First-principles data

Task: estimate the r2SCAN + one-dimensional multiphonon theory with HSE06 coupling result for interstitial Ir in monoclinic HfO2 (P21/c) (net spin 0 μB at charge +1 and 1 μB at charge 0) (remark: one charge is never the lowest (negative U); from an extrapolated curve; near or past the s-wave limit, so it only shows fast capture; such values missed their lab check badly, and real capture can be far faster).
Answer: σn(T = 300 K) for direct multiphonon capture of an electron at a defect of charge +1 3.6e-15 cm²